Ca2Au3 (Immm) | r2SCAN | magnetic moment per atom: 0.0 μB per atom